WC predicts that NiAuCu3In (space group P-6m2) has an electronic DOS in a window of about ±0.2 eV centered on the Fermi energy of 0.394 states/eV per atom.